Simulation summary

crystal & space group & case & method & strain along the (001) plane normal [%] \\
\hline
Sc₂AsPO₈ & I4̄m2 & +0.75% (001) biaxial strain & r2SCAN & -0.441 \\
PbSnSeTe & P4/mmm & +3.6% (001) biaxial strain & PBE & -0.547 \\